- C15 CaNi$_{2}$: r²SCAN, quasi-harmonic to first order r2SCAN-calculated average linear thermal expansivity at T = 300 K 14.8 10⁻⁶/K, average linear thermal expansion coefficient from 300 to 1000 K calculated with r2SCAN 15.4 10⁻⁶/K, mode-averaged Grüneisen parameter at 300 K calculated with the r²SCAN functional 1.63, r2SCAN thermal pressure coefficient at 300 K 4.30 MPa/K
- GaSb: r²SCAN+rVV10, quasi-harmonic to first order r2SCAN-calculated average linear thermal expansivity at T = 300 K 6.4 10⁻⁶/K, average linear thermal expansion coefficient from 300 to 1000 K calculated with r2SCAN 6.7 10⁻⁶/K, mode-averaged Grüneisen parameter at 300 K calculated with the r²SCAN functional 0.76, r2SCAN thermal pressure coefficient at 300 K 1.05 MPa/K; vs lab value: linear thermal expansion coefficient 6.1 10⁻⁶/K (cubic, single crystal, 300 K), Grüneisen parameter 0.75 (high-temperature value, thermal expansion)
- C49 HfGe$_{2}$: r²SCAN, quasi-harmonic to first order r2SCAN-calculated average linear thermal expansivity at T = 300 K 10.4 10⁻⁶/K, average linear thermal expansion coefficient from 300 to 1000 K calculated with r2SCAN 10.8 10⁻⁶/K, mode-averaged Grüneisen parameter at 300 K calculated with the r²SCAN functional 1.65, r2SCAN thermal pressure coefficient at 300 K 3.66 MPa/K
- TaW$_{3}$ [Immm]: r²SCAN, quasi-harmonic to first order r2SCAN-calculated average linear thermal expansivity at T = 300 K 4.6 10⁻⁶/K, average linear thermal expansion coefficient from 300 to 1000 K calculated with r2SCAN 4.8 10⁻⁶/K, mode-averaged Grüneisen parameter at 300 K calculated with the r²SCAN functional 1.64, r2SCAN thermal pressure coefficient at 300 K 3.99 MPa/K